Computed values

Within VASP (PBE), a slab of Si(111) (surface site fractions ⅔ I and ⅓ H, lattice strain +0.5%) (remark: counted from the hydrogen-terminated face) is found to have a change in surface stress (Δf) of -0.739 N/m.